First-principles data

With rev-vdW-DF2, we obtain for substitutional Ta at a site 4.4 Å below the Mo(110) surface (remark: this method missed its lab check on pure metals) a substitution energy (Ta taken from solid Ta, Mo returned to solid Mo) of -0.53 eV. Calculations on the reaction SiH2Cl2* → SiHCl2* + H* on Si-terminated CoSi2(111) precovered with 5.4 SiCl per nm² (simulation cell of 1.12 nm² in the surface plane) with harmonic transition-state theory on r2SCAN+rVV10//rev-vdW-DF2 (remark: the same calculation in rev-vdW-DF2 missed its lab check on clean surfaces' barriers) yield a log10 of the forward rate constant in s⁻¹ (200 °C) of 5.2, a log10 of the forward rate constant in s⁻¹ (300 °C) of 6.4, a log10 of the forward rate constant in s⁻¹ (400 °C) of 7.2, a log10 of the backward rate constant in s⁻¹ (300 °C, per site at unit coverages) of 3.3 and a log10 of the reaction probability per collision from the gas (300 °C, if the layer doesn't block it) of -5.1. With r2SCAN+rVV10//rev-vdW-DF2, we obtain for W(110) slab with a CHC adsorbate layer (simulation cell of 1.14 nm² in the surface plane) a mean formation energy per adsorbate (6.1 per nm², against CH4(g) and H2(g)) of 1.09 eV and a mean formation energy per adsorbate (7.0 per nm², against CH4(g) and H2(g)) of 1.20 eV. With HSE06, we obtain for C on Si's site next to a vacancy of Si in diamond cubic Si (Fd-3m) (in its lowest form at each charge) (remark: the spin is unsure) a lowest principal value of the elastic dipole (positive if it expands the crystal) (charge 0) of -33.3 eV, a middle principal value of the elastic dipole (positive if it expands the crystal) (charge 0) of -16.6 eV and a highest principal value of the elastic dipole (positive if it expands the crystal) (charge 0) of -4.6 eV. Calculations on lithium replacing zinc neighboring tin replacing gallium (Li<sub>Zn</sub>–Sn<sub>Ga</sub>) in InGaZnO<sub>4</sub> (P2/m) (ordered-cation model, ground-state structure for each q) with HSEsol (remark: not checked against measurements) yield a relaxation volume (charge 0) of 5.0 Å³, a slope of the formation energy with tensile biaxial strain in the (001) plane (charge 0) of -52 meV/% and a slope of the formation energy with tensile strain under uniaxial stress along [100] (charge 0) of -18 meV/%. Calculations on W on Cu's site in CuAl (C2/m) (the 4i Cu site whose nearest neighbor is Al at 2.49 Å, cell with β = 125°) with PBEsol + defect scattering theory (remark: not checked against measurements) yield a residual resistivity in the dilute limit (averaged over directions) of 38.5 μΩ cm per at.%. With scalar-relativistic MP2, we obtain for the Se + Mo system (two neutral atoms in free space) (lowest-energy electronic solution found, classical scattering integral over the repulsive part of the pair potential, energy as E<sub>CM</sub>) (remark: not checked against measurements; less sure, as one determinant describes the pair poorly) a momentum-transfer cross section (at 100 eV) of 4.57 Å², a momentum-transfer cross section (at 300 eV) of 2.87 Å², a momentum-transfer cross section (at 1000 eV) of 1.53 Å² and a momentum-transfer cross section (at 3000 eV) of 0.816 Å². Calculations on (ethylcyclopentadienyl)(pyrrolyl)ruthenium adsorbed on a full inhibitor layer of acetic acid (bound by AcOH + OH* → C2H3O2* + H2O; 0.7 per nm²) on methylated a-SiO<sub>2</sub> representing SiOCH, with surface densities of 2.8 nm⁻² for Si-CH<sub>3</sub> and 1.4 nm⁻² for OH (A = 1.45 nm², P = 10 Pa) with transition-state theory on r2SCAN+rVV10 (remark: not checked against measurements; one patch of a glass that a learned potential made; the slab may have a lower form; with estimated vibrations) yield a log10 of the equilibrium fractional coverage by the intact molecule, ignoring reactions (250 °C) of -8.6. Calculations on surface decomposition of CH<sub>3</sub>* to CH<sub>2</sub>* + H* on the Si termination of tetragonal-phase MoSi<sub>2</sub>(112) with harmonic transition-state theory on optB88-vdW//rev-vdW-DF2 (remark: the same calculation in rev-vdW-DF2 missed its lab check on barriers; the surface itself rearranges) yield a log10 of the forward rate constant in s⁻¹ (200 °C) of -3.0, a log10 of the forward rate constant in s⁻¹ (300 °C) of -0.4, a log10 of the forward rate constant in s⁻¹ (400 °C) of 1.5 and a log10 of the backward rate constant in s⁻¹ (300 °C, per site at unit coverages) of 3.7. Calculations on an oxygen divacancy (V<sub>O</sub>–V<sub>O</sub>) in baddeleyite-type HfO<sub>2</sub> (charge -3, spin 1/2, on the O site with 4 Hf at a mean 2.20 Å and the O site with 4 Hf at a mean 2.20 Å, about Ci symmetry, nucleus: Hf with 7 O at 2.06 to 2.26 Å, 3.37 Å from the atom with the most spin, mean of 2 alike) with DD-PBE0 on HSE06 geometries yield a net spin on the atom (in its Voronoi cell) of 0.003 electrons. With optB88-vdW//rev-vdW-DF2, we obtain for the dissociation of adsorbed MoO(OH)Br<sub>2</sub> into adsorbed MoO<sub>2</sub>Br<sub>2</sub> and H on Mo/N-terminated β-Mo<sub>2</sub>N(001) (remark: this method puts whole depositions too far uphill) a reaction energy (each species adsorbed separately) of -0.75 eV. Calculations on an O atom (neighbours Zn at 1.94 Å (which has 4 O), Zn at 1.98 Å (4 O), Zn at 1.98 Å (4 O), Zn at 2.07 Å (4 O); 2.52 Å from the defect) at interstitial H (charge 0; as H on metal; nearest metals Zn at 1.7 Å, Zn at 1.8 Å, Zn at 2.1 Å, Zn at 3.5 Å and Ga at 3.5 Å) in a-In–Ga–Zn–O with cation ratio In:Ga:Zn = 2:1:3 with HSE06 on r2SCAN geometries (remark: a learned potential made the glass; the structure isn't a minimum in HSE06; this form is never the stable one in HSE06) yield an isotropic ¹⁷O hyperfine coupling of -10.4 MHz, a principal ¹⁷O hyperfine value (smallest in size) of 15.7 MHz, a principal ¹⁷O hyperfine value (middle in size) of 16.0 MHz and a principal ¹⁷O hyperfine value (largest in size) of -62.9 MHz.